First-principles data

crystal	case	functional	remark	reaction threshold energy from thermochemistry at 0 K [eV]
gas-phase dissociative ionization e⁻ + CoCp(CO) → CoCp + CO⁺ + 2 e⁻	-	PBE0-D3(BJ)//ωB97X-D3(BJ)	not checked against measurements	16.07
gas-phase ion-pair formation e⁻ + SiCl2(OiPr) → SiCl(OiPr)⁺ + Cl⁻ + e⁻	-	B2GP-PLYP-D3(BJ)//ωB97X-D3(BJ)	not checked against measurements	7.96
the gas-phase dissociative ionization e⁻ + As(OH) → As⁺ + OH + 2 e⁻	-	r²SCAN-D4//ωB97X-D3(BJ)	not checked against measurements; an atom's spin-orbit lowering may be too small	13.22
gas-phase negative ion formation via e⁻ + ZnH(CF3) → Zn(CF3)⁻ + H	-	r²SCAN-D4//ωB97X-D3(BJ)	not checked against measurements	1.63
gas-phase negative ion formation via e⁻ + HfHCl → HfH⁻ + Cl	-	B2GP-PLYP-D3(BJ)//ωB97X-D3(BJ)	not checked against measurements	4.98
gas-phase dissociative electron attachment e⁻ + Ti(MeCp)Br3 → Ti(MeCp)Br2⁻ + Br	-	r²SCAN-D4//ωB97X-D3(BJ)	not checked against measurements	1.77
gas-phase DEA reaction PdF4 + e⁻ → PdF3 + F⁻	-	ωB97M-V//ωB97X-D3(BJ)	not checked against measurements	-1.92
process GeO2(g) + e⁻ → GeO(g) + O⁺(g) + 2e⁻	-	PBE0-D3(BJ)//ωB97X-D3(BJ)	not checked against measurements	16.74
gas-phase dissociative electron attachment e⁻ + EtC≡CEt → CH3CH2CCCH2CH2 + H⁻	parent molecule: 3-hexyne	ωB97M-V//ωB97X-D3(BJ)	not checked against measurements	3.55
CHF2⁺ formation from gas-phase CHF2I (e⁻ + CHF2I → CHF2⁺ + I + 2e⁻)	-	ωB97M-V//ωB97X-D3(BJ)	-	10.78
gas-phase dissociative electron attachment e⁻ + SnMe3(CF3) → SnMe3⁻ + CF3	-	r²SCAN-D4//ωB97X-D3(BJ)	not checked against measurements	1.27
I⁺ + F + 2e⁻ channel of gas-phase IF electron ionization	-	r²SCAN-D4//ωB97X-D3(BJ)	not checked against measurements	13.07
gas-phase dissociative ionization e⁻ + LaH(vinyl)2 → La(vinyl)2 + H⁺ + 2 e⁻	-	B2GP-PLYP-D3(BJ)//ωB97X-D3(BJ)	not checked against measurements	16.43
the gas-phase dissociative ionization e⁻ + MoOCl(NH2) → MoCl(NH2)⁺ + O + 2 e⁻	-	ωB97M-V//ωB97X-D3(BJ)	not checked against measurements; a ground state's spin is unsure	14.09
gas-phase dissociative electron attachment e⁻ + Zn(OEt)2 → Zn(OEt)⁻ + OEt	-	r²SCAN-D4//ωB97X-D3(BJ)	not checked against measurements; a structure keeps a stray imaginary mode	1.74
the gas-phase dissociative electron attachment e⁻ + SnF4(NCMe) → SnF3(NCMe) + F⁻	NCMe: acetonitrile	PBE0-D3(BJ)//ωB97X-D3(BJ)	not checked against measurements	1.39